DFT results

formula  system  functional  remark  result
(101) face of α-cristobalite (SiO2) bearing 4.9 chlorine atoms per square nanometer  methoxo(methyl)bis(methylcyclopentadienyl)hafnium adsorbed, 1.63 nm² of surface per supercell  transition-state theory on HSE06-D3(BJ)//r2SCAN+rVV10  not checked against measurements  log10 of the first-order rate constant for molecular desorption in s⁻¹ at 150 °C 10.6; log10 of the first-order rate constant for molecular desorption in s⁻¹ at 250 °C 12.1; log10 of the first-order rate constant for molecular desorption in s⁻¹ at 350 °C 13.1
amorphous HfO2 with 6.7 OH per nm²  tetraisopropoxohafnium adsorbed on a full inhibitor layer of (dimethylamino)trimethylsilane (bound by SiMe3(NMe2) + H* → SiC3H9* + C2H7N; 2.5 per nm²), 1.19 nm² cell  r2SCAN+rVV10  not checked against measurements; crowded by its periodic images; one patch of a glass that a learned potential made  adsorption energy for molecular (undissociated) adsorption, negative if favorable -1.06 eV
amorphous WO3 with 4.1 OH per nm² (a model of tungsten's native oxide)  reaction O-H* + HfCl4 → O-HfCl3* + HCl at a full inhibitor layer of 3-hexyne (bound by hexyne + H* → C6H11*; 2.7 per nm²), less one molecule per cell,, 1.46 nm² cell, gas at 10 Pa  transition-state theory on r2SCAN+rVV10  not checked against measurements; one patch of a glass that a learned potential made; with estimated vibrations  log10 of the net rate per site in s⁻¹ at 150 °C, ignoring competing reactions 3.3; log10 of the net rate per site in s⁻¹ at 250 °C, ignoring competing reactions 3.1; log10 of the net rate per site in s⁻¹ at 350 °C, ignoring competing reactions 2.8
TiN (100), bare  reaction Ru(EtCp)(NC4H4) → C11H12NRu* + H* (by C-H scission, on the surface's metal atoms; Ru(EtCp)(NC4H4) = (ethylcyclopentadienyl)(pyrrolyl)ruthenium) at a full inhibitor layer of butanethiol (bound by BuSH → C4H9S* + ½ H2; 5.6 per nm²), 1.78 nm² of surface per supercell  rev-vdW-DF2//r2SCAN+rVV10  not checked against measurements; a structure isn't fully relaxed; from a constrained structure, not a true saddle; its electronic state is in doubt; the inhibitors move aside, over an unknown barrier; the reference layer relaxed to a lower form  transition-state energy relative to the adsorbed state 6.47 eV